Q: What does rev-vdW-DF2 give for the dissociation step *CC(C)O → *CCO + *C on the (10-15) facet of Ru (remark: this method missed its lab check)?
A: The forward activation barrier from the adsorbed reactant is 0.81 eV.

Task: estimate the optB88-vdW//rev-vdW-DF2 result for loss of one H atom from adsorbed CH3CH to the surface, forming CH2CH* and H*, on Si-terminated TiSi2 (C54) (111) (remark: the same calculation in rev-vdW-DF2 missed its lab check).
Answer: forward activation barrier from the adsorbed reactant 0.67 eV

Q: What does RPBE//rev-vdW-DF2 give for Mo(C6H6)2* dissociation into Mo(C6H6)* and C6H6* on Mo(321) (remark: DFT didn't follow the whole path)?
A: The forward activation barrier from the adsorbed reactant is 0.31 eV and the TS energy vs. gas-phase reactant is -1.79 eV.

Q: What does RPBE//rev-vdW-DF2 give for splitting of chemisorbed MoO(OH) into adsorbed MoO2 and a hydrogen adatom on Si-terminated Mo5Si3(110)?
A: The forward activation barrier from the adsorbed reactant is 1.16 eV.

Task: estimate the rev-vdW-DF2 result for the reaction CH2C* → CH2* + C* on Rh(211) (remark: this method missed its lab check).
Answer: forward activation barrier from the adsorbed reactant 1.27 eV

Task: estimate the optB88-vdW//rev-vdW-DF2 result for the reaction Ti(N(CH3)2)(NH3)* → Ti(HN(CH3)2)(NH2)* on N/Ti-terminated TiN(100) (remark: the same calculation in rev-vdW-DF2 missed its lab check).
Answer: forward activation barrier from the adsorbed reactant 1.18 eV

Q: What does RPBE//rev-vdW-DF2 give for the reaction Ni(Cp)* → Ni(cyclo[CCHCHCHCH])* + H* on Ni/Si-terminated NiSi(010) (axes b < a < c)?
A: The forward activation barrier from the adsorbed reactant is 1.37 eV.

Task: estimate the RPBE//rev-vdW-DF2 result for splitting of chemisorbed CH3CC into adsorbed CH2CC and a hydrogen adatom on Si-terminated CoSi2(111).
Answer: forward activation barrier from the adsorbed reactant 1.59 eV

Task: estimate the optB88-vdW//rev-vdW-DF2 result for the reaction SiClOC(CH3)(CHC(CH3)(O))* → acac* + SiCl* on Si-terminated IrSi(011) (axes b < a < c) (acac: acetylacetonate) (remark: the same calculation in rev-vdW-DF2 missed its lab check).
Answer: forward activation barrier from the adsorbed reactant 1.20 eV

Q: What does RPBE//rev-vdW-DF2 give for CH3C(N)N(ads) → CH3CN(ads) + N(ads) on CoAl(110) with mixed Al/Co termination?
A: The forward activation barrier from the adsorbed reactant is 1.25 eV.

Task: estimate the rev-vdW-DF2 result for the reaction Mo((CH3)3CN)* → Mo* + (CH3)3CN* on Mo/Si-terminated tetragonal MoSi2(110) (remark: this method missed its lab check; the saddle is mainly another motion than the bond's breaking).
Answer: forward activation barrier from the adsorbed reactant 0.34 eV

Q: What does optB88-vdW//rev-vdW-DF2 give for the reaction Ir(CH3C(O)CC(CH3)O)(acac)2* → Ir(acac)2* + CH3C(O)CC(CH3)O* on Ir(211) (acac: acetylacetonate) (remark: the same calculation in rev-vdW-DF2 missed its lab check; the barrier may be too low, as DFT didn't follow the whole path)?
A: The forward activation barrier from the adsorbed reactant is 0.43 eV.

Q: What does r2SCAN+rVV10//rev-vdW-DF2 give for P(CH3)3(a) → P(CH3)2(a) + CH3(a), θ-CuAl2(001), Al termination (remark: the same calculation in rev-vdW-DF2 missed its lab check)?
A: The forward activation barrier from the adsorbed reactant is 1.73 eV and the TS energy vs. gas-phase reactant is 0.41 eV.

Q: What does r2SCAN+rVV10//rev-vdW-DF2 give for Ta(CH3O)(NH3)* → Ta(CH3O)* + NH3* on the N-terminated ε-TaN(10-11) surface (remark: the same calculation in rev-vdW-DF2 missed its lab check)?
A: The forward activation barrier from the adsorbed reactant is 0.69 eV.

Task: estimate the rev-vdW-DF2 result for splitting of chemisorbed HCHO into adsorbed HCO and a hydrogen adatom on Si-terminated NiSi2(111) (remark: this method missed its lab check).
Answer: forward activation barrier from the adsorbed reactant 1.36 eV and TS energy vs. gas-phase reactant -0.11 eV

Q: What does RPBE//rev-vdW-DF2 give for NH2(ads) → NH(ads) + H(ads) on NiAl(110) with mixed Al/Ni termination?
A: The forward activation barrier from the adsorbed reactant is 1.09 eV.

Q: What does optB88-vdW//rev-vdW-DF2 give for the elementary step *Al(CH3CH(CH2)CH3)Cl2 → *Al(CH3CH(CH2)CH3)Cl + *Cl on Al3Sc(111) (Al/Sc-terminated) (remark: the same calculation in rev-vdW-DF2 missed its lab check)?
A: The forward activation barrier from the adsorbed reactant is 0.05 eV and the TS energy vs. gas-phase reactant is -1.93 eV.

Q: What does RPBE//rev-vdW-DF2 give for splitting of chemisorbed TaF5 into adsorbed TaF4 and a fluorine adatom on Al-terminated Al3Ta(110)?
A: The forward activation barrier from the adsorbed reactant is 0.07 eV and the TS energy vs. gas-phase reactant is -0.81 eV.

Q: What does RPBE//rev-vdW-DF2 give for the reaction (Cp)* → CHCHCHCHCH* on Ni-terminated δ-Ni2Si(100) (axes b < a < c)?
A: The forward activation barrier from the adsorbed reactant is 1.13 eV.

Q: What does RPBE//rev-vdW-DF2 give for the reaction SiO* → O* + Si* on Al-terminated RuAl(100)?
A: The forward activation barrier from the adsorbed reactant is 1.00 eV and the TS energy vs. gas-phase reactant is -1.09 eV.

Q: What does rev-vdW-DF2 give for the reaction Mo(NH2)Cp2* → MoCp2(NH)* + H* on Mo/N-terminated β-Mo2N(001) (remark: this method missed its lab check)?
A: The forward activation barrier from the adsorbed reactant is 1.14 eV.

Task: estimate the optB88-vdW//rev-vdW-DF2 result for decomposition of adsorbed Al(C2H5)2Cl to adsorbed Al(C2H5)Cl and adsorbed C2H5 on Al/Ir-terminated IrAl(110) (remark: the same calculation in rev-vdW-DF2 missed its lab check).
Answer: forward activation barrier from the adsorbed reactant 0.04 eV and TS energy vs. gas-phase reactant -2.03 eV

Q: What does r2SCAN+rVV10//rev-vdW-DF2 give for the reaction OC(O)C(O)O* → OC(O)CO* + O* on Cu(111) (remark: the same calculation in rev-vdW-DF2 missed its lab check)?
A: The forward activation barrier from the adsorbed reactant is 1.27 eV.

Task: estimate the rev-vdW-DF2 result for the reaction HfCl* → Hf* + Cl* on Si-terminated HfSi(210) (axes b < c < a) (remark: this method missed its lab check).
Answer: forward activation barrier from the adsorbed reactant 1.15 eV

Task: estimate the RPBE//rev-vdW-DF2 result for *CH2N → *CH2 + *N over Ni(111).
Answer: forward activation barrier from the adsorbed reactant 1.54 eV

Task: estimate the rev-vdW-DF2 result for SiClF* -> SiF* + Cl* on PtSi(011) with Si termination, in the b < a < c setting (remark: this method missed its lab check).
Answer: forward activation barrier from the adsorbed reactant 0.43 eV